Simulation summary

Pd5In (space group R32), Ag substituting for Pd (next to 2 In and 10 Pd), 1 in 20 | HSE12 (remark: doubtful) | density of states within about 0.4 eV of the Fermi energy: 0.318 states/eV per atom
orthorhombic Al6Mn, Li_Mn center, 1 out of 4 | r2SCAN | density of states within about 0.4 eV of the Fermi energy: 0.342 states/eV per atom
NbRh7 (space group Fm-3m), neutral Nb-on-Rh antisite (next to 12 Rh), 32-atom cell | r2SCAN | density of states within about 0.4 eV of the Fermi energy: 0.977 states/eV per atom
rhombohedral BiFe2NaO6 (space group R3, No. 146) | PBEsol (remark: doubtful: the moment doesn't fit the electron count, so bands are partly filled on this k-mesh) | density of states within about 0.4 eV of the Fermi energy: 0.358 states/eV per atom | spin polarization around the Fermi energy: -25.14 % | largest atomic spin magnetic moment: 2.602 μB
tetragonal Ga2InTi5 (space group I4/mcm, No. 140), neutral V_Ga center, 32-atom supercell | mTASK | density of states within about 0.4 eV of the Fermi energy: 0.913 states/eV per atom
orthorhombic Ru6NbTi5 (space group Immm, No. 71) | PBEsol | density of states within about 0.4 eV of the Fermi energy: 0.472 states/eV per atom
La4Te2SeS (space group P2/m) | BLYP | density of states within about 0.4 eV of the Fermi energy: 0.581 states/eV per atom
monoclinic Ga8N3P3Sb2 (space group Pm, No. 6), neutral V_Ga center (site 2 of 8), 32-atom supercell | v2-sregTM | density of states within about 0.4 eV of the Fermi energy: 0.128 states/eV per atom
trigonal TlMg2 (space group P31m, No. 157), neutral V_Tl center (site 1 of 2), 54-atom supercell | r2SCAN-L | density of states within about 0.4 eV of the Fermi energy: 0.389 states/eV per atom
Ti2W2AlC3 (space group P63mc), B substituting for C (site 1 of 3), 4.17% B | r2SCAN | density of states within about 0.4 eV of the Fermi energy: 0.266 states/eV per atom
monoclinic Al2GaLa2Si3 (space group Pm, No. 6) | HSE06 | density of states within about 0.4 eV of the Fermi energy: 0.342 states/eV per atom
trigonal In6Ni3Pd (space group P3m1, No. 156) | r2SCAN | density of states within about 0.4 eV of the Fermi energy: 0.318 states/eV per atom
Ti2CrN3 (space group C2/m) | PBEsol | density of states within about 0.4 eV of the Fermi energy: 0.407 states/eV per atom | spin polarization around the Fermi energy: -21.81 % | largest atomic spin magnetic moment: 1.692 μB
C54 titanium disilicide, Fe_Ti center, 1 out of 12 | PBEsol | density of states within about 0.4 eV of the Fermi energy: 0.362 states/eV per atom
alpha-yttrium dicarbide, W_Y center, 1 out of 16 | AM05 | density of states within about 0.4 eV of the Fermi energy: 0.262 states/eV per atom
rock-salt HfN (space group Fm-3m) | M06-SX | density of states within about 0.4 eV of the Fermi energy: 0.218 states/eV per atom